reaction Sn(GeH3)Cl3(g) + e⁻ → SnCl3⁻(g) + GeH3(g) / PBE0-D3(BJ)//ωB97X-D3(BJ) (remark: not checked against measurements) / thermochemical threshold energy at 0 K: -1.38 eV
gas-phase DEA reaction SnH3I + e⁻ → SnH3 + I⁻ / ωB97M-V//ωB97X-D3(BJ) (remark: not checked against measurements) / thermochemical threshold energy at 0 K: -0.24 eV
dissociative (e,2e) reaction of gas-phase MoClBr leading to neutral MoBr and the Cl⁺ ion / PBE0-D3(BJ)//ωB97X-D3(BJ) (remark: not checked against measurements) / thermochemical threshold energy at 0 K: 16.84 eV
gas-phase dissociative ionization e⁻ + BEt2Cl → BEtCl + C2H5⁺ + 2 e⁻ / B2GP-PLYP-D3(BJ)//ωB97X-D3(BJ) (remark: not checked against measurements) / thermochemical threshold energy at 0 K: 12.32 eV
the gas-phase dissociative ionization e⁻ + ZrCl3(O2CH) → ZrCl2(O2CH) + Cl⁺ + 2 e⁻ / B2GP-PLYP-D3(BJ)//ωB97X-D3(BJ) (remark: not checked against measurements) / thermochemical threshold energy at 0 K: 17.64 eV
gas-phase dissociative ionization e⁻ + Ta(NtBu)Cl → Ta(NtBu)⁺ + Cl + 2 e⁻ / PBE0-D3(BJ)//ωB97X-D3(BJ) (remark: not checked against measurements; a ground state's spin is unsure) / thermochemical threshold energy at 0 K: 11.36 eV
dissociative (e,2e) reaction of gas-phase SeO3 leading to neutral SeO2 and the O⁺ ion / r2SCAN-D4//ωB97X-D3(BJ) (remark: not checked against measurements) / thermochemical threshold energy at 0 K: 15.92 eV
the gas-phase dissociative electron attachment e⁻ + SeI → Se + I⁻ / CCSD(T)//ωB97X-D3(BJ) (remark: not checked against measurements) / thermochemical threshold energy at 0 K: -1.06 eV
gas-phase DEA reaction TeOBr2 + e⁻ → TeBr2 + O⁻ / PBE0-D3(BJ)//ωB97X-D3(BJ) (remark: not checked against measurements) / thermochemical threshold energy at 0 K: 2.13 eV
gas-phase dissociative electron attachment e⁻ + CoMe(CO)2 → Co(CO)2⁻ + CH3 / B2GP-PLYP-D3(BJ)//ωB97X-D3(BJ) (remark: not checked against measurements; a ground state's spin is unsure) / thermochemical threshold energy at 0 K: 1.39 eV
the gas-phase dissociative ionization e⁻ + Zr(OtBu) → Zr⁺ + OtBu + 2 e⁻ / ωB97M-V//ωB97X-D3(BJ) (remark: not checked against measurements; an atom's spin-orbit lowering may be too small) / thermochemical threshold energy at 0 K: 11.44 eV
gas-phase electron-impact dissociative ionization e + Al(CF3)Cl → Al(CF3)⁺ + Cl + 2e / r2SCAN-D4//ωB97X-D3(BJ) (remark: not checked against measurements) / thermochemical threshold energy at 0 K: 12.18 eV
gas-phase electron-impact dissociative ionization e + CH2=CF → CH2C⁺ + F + 2e, parent molecule: 1-fluorovinyl radical / ωB97M-V//ωB97X-D3(BJ) (remark: not checked against measurements) / thermochemical threshold energy at 0 K: 15.01 eV
gas-phase dissociative ionization e⁻ + ZnMe(NCO) → ZnMe + NCO⁺ + 2 e⁻ / PBE0-D3(BJ)//ωB97X-D3(BJ) (remark: not checked against measurements) / thermochemical threshold energy at 0 K: 16.25 eV
gas-phase electron-impact dissociative ionization e + GeCl2I2 → GeCl2I⁺ + I + 2e / CCSD(T)//ωB97X-D3(BJ) (remark: not checked against measurements) / thermochemical threshold energy at 0 K: 10.51 eV
gas-phase dissociative ionization e⁻ + InMe(NHMe) → In(NHMe) + CH3⁺ + 2 e⁻ / ωB97M-V//ωB97X-D3(BJ) (remark: not checked against measurements) / thermochemical threshold energy at 0 K: 10.59 eV
gas-phase electron-impact dissociative ionization e + CCl2 → CCl⁺ + Cl + 2e / B2GP-PLYP-D3(BJ)//ωB97X-D3(BJ) (remark: this method's mean absolute error is over its lab check's limit) / thermochemical threshold energy at 0 K: 12.10 eV
gas-phase dissociative ionization e⁻ + AsEt2 → AsEt + C2H5⁺ + 2 e⁻ / PBE0-D3(BJ)//ωB97X-D3(BJ) (remark: not checked against measurements) / thermochemical threshold energy at 0 K: 10.56 eV
EI fragmentation of gaseous Ni(C2H4) to Ni⁺ (Ni(C2H4) + e⁻ → Ni⁺ + C2H4 + 2e⁻) / PBE0-D3(BJ)//ωB97X-D3(BJ) (remark: not checked against measurements) / thermochemical threshold energy at 0 K: 8.86 eV
gas-phase electron-impact dissociative ionization e + CClBrI → CClBr⁺ + I + 2e / B2GP-PLYP-D3(BJ)//ωB97X-D3(BJ) (remark: not checked against measurements) / thermochemical threshold energy at 0 K: 10.59 eV
electron-impact ion-pair formation from gas-phase NHCl2 giving NHCl⁺ and Cl⁻ / B2GP-PLYP-D3(BJ)//ωB97X-D3(BJ) (remark: not checked against measurements; a ground state's spin is unsure) / thermochemical threshold energy at 0 K: 8.82 eV
dissociative ionization of gaseous Sn(OH)4 by electron impact to give Sn(OH)3 + OH⁺ + 2 e⁻ / CCSD(T)//ωB97X-D3(BJ) (remark: not checked against measurements) / thermochemical threshold energy at 0 K: 16.81 eV
gas-phase DEA reaction SiF3(NH2) + e⁻ → SiF2(NH2) + F⁻ / ωB97M-V//ωB97X-D3(BJ) (remark: not checked against measurements) / thermochemical threshold energy at 0 K: 3.71 eV
TiClI⁻ + Cl dissociation channel of electron attachment to an isolated TiCl2I molecule / PBE0-D3(BJ)//ωB97X-D3(BJ) (remark: not checked against measurements; a ground state's spin is unsure) / thermochemical threshold energy at 0 K: 2.87 eV